Crystal & Symmetry & Theory & Magnetic moment per atom [μB per atom] \\
\hline
Ca1 F11 In4 Na15 O9 & No. 160 & r2SCAN & 0.0 \\